Simulation summary

Q: What does DFT-PBEsol give for Zn<sub>4</sub>Pb<sub>7</sub>BaS<sub>12</sub> (No. 6)?
A: The atomic volume is 24.1 Å3/atom.